compound & symmetry & system & method & result \\
\hline
TaZrSr2O6 & Fm-3m, no. 225 & - & SevenNet-l3i5 (machine-learned potential) & lowest optical phonon at the zone centre (negative if imaginary) -135.9 cm⁻¹ \\
Mo4CrSi3 & I4/mcm & +0.5% biaxial strain in the (100) plane & GAM & density of states within about 0.4 eV of the Fermi level 0.739 states/eV per atom \\
AgSrTeI & P4/nmm, no. 129 & - & r2SCAN meta-GGA & calculated smallest direct gap 0.595 eV \\
Ta2MoCo9 & R3m & - & r2SCAN meta-GGA & density 11.89 g/cm³; mean distance to the nearest neighbour 2.458 Å; lattice constant a 5.086 Å; lattice constant c 18.48 Å; mean distance from the Mo site to its 12 nearest neighbours 2.537 Å \\